Formula & Case & Functional & Remark & Result \\
\hline
a Ge dangling bond (backed by two Ge and one Si) near the interface of SiO2 on relaxed Si0.25Ge0.75(001) & 0.5 Å into the Si0.25Ge0.75 from interface 2, total charge 0, reaction: Ge-H + H2O → Ge-OH + H2 & RPBE + transition-state theory with a kT/h prefactor & one path at one site in one model; not checked against measurements & log10 of the zero-point-corrected forward rate per second (at 125 °C) -10.1; log10 of the zero-point-corrected forward rate per second (at 400 °C) -0.5 \\
near-interface Si dangling bond backed by three O, SiO$_{2}$ on Si(001) & 3.1 Å into the amorphous SiO2 from interface 1, total charge 0, reaction: Si• + HF → Si-F + H & r2SCAN+rVV10 + transition-state theory with a kT/h prefactor & one path at one site in one model; not checked against measurements & log10 of the zero-point-corrected forward rate per second (at 125 °C) 4.1; log10 of the zero-point-corrected forward rate per second (at 400 °C) 8.0 \\
near-interfacial O vacancy in the am-Al$_{2}$O$_{3}$/SnO(001) heterostructure & 6.0 Å into the amorphous Al2O3 from interface 1, total charge +1, reaction: H in the O vacancy → the vacancy + H on a nearby anion & HISS + transition-state theory with a kT/h prefactor & one path at one site in one model; not checked against measurements & log10 of the zero-point-corrected forward rate per second (at 125 °C) -22.8; log10 of the zero-point-corrected forward rate per second (at 400 °C) -8.0; log10 of the zero-point-corrected reverse rate per second (at 125 °C) 10.3; log10 of the zero-point-corrected reverse rate per second (at 400 °C) 11.6 \\
regular Al-O bond in the near-interface region of Al$_{2}$O$_{3}$ on the As-terminated (001) surface of In$_{0.5}$Ga$_{0.5}$As & 1.7 Å into the amorphous Al2O3 from interface 1, the upper As-terminated (001) face of In0.5Ga0.5As against Al2O3, total charge 0, reaction: Al-O + H2 → Al-H + H-O & r2SCAN + transition-state theory with a kT/h prefactor & one path at one site in one model; may include a change elsewhere in the stack; not checked against measurements & log10 of the zero-point-corrected forward rate per second (at 125 °C) 0.9; log10 of the zero-point-corrected forward rate per second (at 400 °C) 6.0; log10 of the zero-point-corrected reverse rate per second (at 125 °C) -4.9; log10 of the zero-point-corrected reverse rate per second (at 400 °C) 2.6 \\
O vacancy near the SiO$_{2}$/Si$_{0.5}$Ge$_{0.5}$(001) interface, with Si$_{0.5}$Ge$_{0.5}$ strained to Si & 2.0 Å into the amorphous SiO2 from interface 1, total charge 0, reaction: Si-Si + H2 → Si-H + H-Si & HISS + transition-state theory with a kT/h prefactor & one path at one site in one model; may include a change elsewhere in the stack; not checked against measurements & log10 of the zero-point-corrected forward rate per second (at 125 °C) -11.1; log10 of the zero-point-corrected forward rate per second (at 400 °C) -1.1; log10 of the zero-point-corrected reverse rate per second (at 125 °C) -20.8; log10 of the zero-point-corrected reverse rate per second (at 400 °C) -6.8 \\
threefold-coordinated Si atom bonded to two N and one O, close to the Si$_{4}$O$_{5}$N$_{2}$/Si(001) interface & 4.1 Å into the amorphous Si4O5N2 from interface 1, total charge 0, reaction: Si-H + HCl → Si-Cl + H2 & RPBE + transition-state theory with a kT/h prefactor & one path at one site in one model; not checked against measurements & log10 of the zero-point-corrected forward rate per second (at 125 °C) 5.9; log10 of the zero-point-corrected forward rate per second (at 400 °C) 9.0; log10 of the zero-point-corrected reverse rate per second (at 125 °C) 2.0; log10 of the zero-point-corrected reverse rate per second (at 400 °C) 6.7 \\
threefold-coordinated Ge atom with one dangling bond and three Ge neighbours, near the interface between Al$_{2}$O$_{3}$ and Ge(001) & 0.7 Å into the Ge from interface 1, the upper (001) face of Ge against Al2O3, total charge 0, reaction: Ge-H → H in one of that atom's back bonds & HSE06 + transition-state theory with a kT/h prefactor & one path at one site in one model; a route with other bond changes is lower; not checked against measurements & log10 of the zero-point-corrected forward rate per second (at 125 °C) -0.5; log10 of the zero-point-corrected forward rate per second (at 400 °C) 5.2; log10 of the zero-point-corrected reverse rate per second (at 125 °C) 6.5; log10 of the zero-point-corrected reverse rate per second (at 400 °C) 9.3 \\
ordinary Si–O bond near the interface between the SiO$_{2}$ film and the polar surfaces of 4H-SiC (model no. 3) & 0.2 Å into the amorphous SiO2 from interface 1, the Si face, (0001), of 4H-SiC against SiO2, total charge 0, reaction: Si-O + H2 → Si-H + H-O & HSE06 + transition-state theory with a kT/h prefactor & one path at one site in one model; not checked against measurements & log10 of the zero-point-corrected forward rate per second (at 125 °C) -13.1; log10 of the zero-point-corrected forward rate per second (at 400 °C) -2.2; log10 of the zero-point-corrected reverse rate per second (at 125 °C) -9.6; log10 of the zero-point-corrected reverse rate per second (at 400 °C) -0.1 \\
non-defective O atom near the HfO$_{2}$/Si(001) interface & 0.1 Å into the amorphous HfO2 from interface 2, the lower (001) face of Si against HfO2, total charge +1, reaction: H in a bond of the channel → H on the interface's O & HSE06 + transition-state theory with a kT/h prefactor & one path at one site in one model; an end point may not be fully relaxed; more than one step, with one saddle converged; not checked against measurements & log10 of the zero-point-corrected forward rate per second (at 125 °C) -4.1; log10 of the zero-point-corrected forward rate per second (at 400 °C) 3.1 \\
missing O atom near the interface of amorphous SiO$_{2}$ with amorphous InGaZnO$_{4}$ & 0.8 Å into the amorphous InGaZnO4 from interface 1, total charge +2, reaction: among the atoms of H in the O vacancy + H on a nearby anion, a step that breaks Zn-O, Zn-O, O-H and Si-H and forms Ga-O, Zn-O, Zn-O, O-H and Si-H & HISS + transition-state theory with a kT/h prefactor & one path at one site in one model; a more direct path may be much lower; may include a change elsewhere in the stack; only one step of a longer route, starting from an intermediate; the reactants have a lower arrangement; not checked against measurements & log10 of the zero-point-corrected forward rate per second (at 125 °C) -0.1; log10 of the zero-point-corrected forward rate per second (at 400 °C) 5.4 \\
near-interface indium dangling bond (backed by two arsenic atoms and one oxygen atom) in a stack of Al$_{2}$O$_{3}$ on indium-terminated InAs(001) & 0.7 Å into the InAs from interface 2, the lower cation-terminated (001) face of InAs against Al2O3, total charge 0, reaction: In• + NH3 → In-NH2 + H & RPBE + transition-state theory with a kT/h prefactor & one path at one site in one model; the released atom ends up bonded, not free; more than one step, with one saddle converged; a carrier stays in the bands, so the reacting atoms have another charge; not checked against measurements & log10 of the zero-point-corrected forward rate per second (at 125 °C) -13.9; log10 of the zero-point-corrected forward rate per second (at 400 °C) -2.7; log10 of the zero-point-corrected reverse rate per second (at 125 °C) 0.9; log10 of the zero-point-corrected reverse rate per second (at 400 °C) 6.0 \\
germanium dangling bond with two Si back-bonds and one Ge back-bond near the SiO$_{2}$/Si$_{0.75}$Ge$_{0.25}$(001) interface, Si$_{0.75}$Ge$_{0.25}$ relaxed & 1.4 Å into the Si0.75Ge0.25 from interface 1, total charge 0, reaction: Ge• + H2O → Ge-OH + H & HISS + transition-state theory with a kT/h prefactor & one path at one site in one model; the bonds that change differ from those named; the released atom ends up bonded, not free; more than one step, with one saddle converged; not checked against measurements & log10 of the zero-point-corrected forward rate per second (at 125 °C) -9.2; log10 of the zero-point-corrected forward rate per second (at 400 °C) 0.1 \\